K single atom on suspended monolayer h-BN containing a four-atom vacancy cluster (N + 3 nearest neighbours), adatom binding site, substrate supercell of 68 atoms by r2SCAN+rVV10 => highest filled level relative to the vacuum (on the atom's side) -5.40 eV, lowest empty level relative to the vacuum (on the atom's side) -4.68 eV